DFT results

When a (001)-oriented surface of orthorhombic Cr₂MoGe₆ (C222) (20.0 Å thick layer) is calculated with r2SCAN (remark: doubtful), the surface energy is 1.24 J/m².

When a (112̄0)-oriented surface of hexagonal TaP (P6̄m2) (10.0 Å thick layer) is calculated with PBE, the surface energy is 2.55 J/m².

We ran PBEsol on the (110) surface of Au (Im-3m) (6.9 Å film) and found that its surface energy is 1.09 J/m². Experiment gives Au (fcc, Fm-3m) a mean surface energy of 1.4 J/m².

When a (0001)-oriented surface of geikielite (TiMgO₃) (R3̄) (13.9 Å thick layer) is calculated with PBE (remark: doubtful: it includes the strain energy of another functional's geometry), the surface energy is 1.06 J/m².

When the (11-20) surface of NaSnP (P63mc) (3.8 Å film) is calculated with PET-MAD-S 1.6 (machine-learned potential), the surface energy is 0.59 J/m².

We ran SevenNet-0 (machine-learned potential) on a (100)-oriented surface of monoclinic AlSc₅N₆ (C2/m) (9.4 Å thick layer) and found that its surface energy is 2.19 J/m².

When a (112̄0)-oriented surface of rhombohedral BiKS₂ (R3̄m) (12.3 Å thick layer) is calculated with PBEsol, the surface energy is 0.40 J/m².

We ran PET-OMat-S (machine-learned potential) on a (112̄0)-oriented surface of rhombohedral ordered Cd₀.₅Zn₀.₅O (R3m) (8.4 Å thick layer) and found that its surface energy is 0.63 J/m².

When a (001)-oriented surface of monoclinic Mo₂WGe₄Si₂ (C2/m) (6.2 Å thick layer) is calculated with PBE (remark: doubtful: it includes the strain energy of another functional's geometry), the surface energy is 1.39 J/m².

We ran LDA on a (100)-oriented surface of tetragonal CuBiSeO (P4/nmm) (7.7 Å thick layer) and found that its surface energy is 0.63 J/m².

When a (001)-oriented surface of face-centered cubic Zr (11.3 Å thick layer) is calculated with r2SCAN, the surface energy is 1.49 J/m². Measurements on Zr (α (hcp), P63/mmc) find a mean surface energy of 1.9 J/m².

When a (112̄0)-oriented surface of rhombohedral Sn₂CGe (R3m) (7.8 Å thick layer) is calculated with PBE (remark: doubtful: it includes the strain energy of another functional's geometry), the surface energy is 0.48 J/m².

When a (112̄0)-oriented surface of rhombohedral NiPtHf₂Ge₂ (R3m) (8.4 Å thick layer) is calculated with PBEsol, the surface energy is 2.23 J/m².

We ran PBEsol on a (110)-oriented surface of orthorhombic SnZrS₄ (Imma) (7.6 Å thick layer) (remark: doubtful: it includes the strain energy of another functional's geometry) and found that its surface energy is 0.49 J/m².

When a (110)-oriented surface of wakefieldite (VYO₄) (5.0 Å thick layer) is calculated with RPBE (remark: doubtful: it includes the strain energy of another functional's geometry), the surface energy is 0.47 J/m².

We ran MACE-MPA-0 (machine-learned potential) on the (100) surface of LaCo2B2 (I4/mmm) (5.3 Å film) and found that its surface energy is 1.98 J/m².

We ran PBEsol+D3 on a (100)-oriented surface of tetragonal CdSrGeTe₄ (P4̄2m) (4.2 Å thick layer) (remark: doubtful: it includes the strain energy of another functional's geometry) and found that its surface energy is 0.39 J/m².

We ran LDA on a (100)-oriented surface of monoclinic CuPt (C2/m) (10.6 Å thick layer) (remark: doubtful: it includes the strain energy of another functional's geometry) and found that its surface energy is 2.67 J/m².

When a (112̄0)-oriented surface of AlN (6.2 Å thick layer) is calculated with CHGNet 0.3.0 (machine-learned potential), the surface energy is 1.68 J/m².

We ran PET-OMat-S (machine-learned potential) on a (101̄0)-oriented surface of trigonal NiPd₅ (P3̄m1) (4.8 Å thick layer) and found that its surface energy is 1.51 J/m².

When the (100) surface of WMoN2 (Imm2) (4.3 Å film) is calculated with PBE, the surface energy is 1.95 J/m².

We ran PET-OMAD-S (machine-learned potential) on the (110) surface of cubic BaCl2 (Fm-3m) (10.3 Å film) and found that its surface energy is 0.26 J/m².

We ran revPBE on a (112̄0)-oriented surface of rhombohedral Ga₂AsBi (R3m) (10.5 Å thick layer) (remark: doubtful: it includes the strain energy of another functional's geometry) and found that its surface energy is 0.22 J/m².

When a (112̄0)-oriented surface of rhombohedral ZnHgSeTe (R3m) (6.5 Å thick layer) is calculated with PET-MAD-S 1.6 (machine-learned potential), the surface energy is 0.30 J/m².